According to PBE+D3, ordered AlAs<sub>0.5</sub>Sb<sub>0.5</sub> (R3m, #160) has a hole eff. mass (directional harmonic avg.) of 0.177 m_e.

At the GGA-PBE level, La<sub>2</sub>MnAlO<sub>6</sub> (lanthanum manganese aluminum oxide) (P4/mmm, #123) (under 16 GPa) shows a magnetic moment per atom of 0.25 μ_B/atom.

According to GGA-PBE, ZrTiSi2 (P21/m) (+1.6% biaxial strain in the (001) plane, other dimensions held) has a mean NN distance of 2.584 angstrom, a distance from silicon to the closest atom in its first coordination shell of 2.461 angstrom and a longest Si bond length in the first coordination shell of 2.895 angstrom.

According to PET-MAD-S 1.6 (machine-learned potential), K4LiAlF8 (C2/m) has a volume per atom of 14.4 Å^3/atom.